Calculated properties

S diffusion along the Σ5 (310)[001] symmetric tilt grain boundary in fcc Ag | r2SCAN (remark: this method missed its lab check) | E_seg relative to the most stable bulk Ag site (negative = bound) -0.56 eV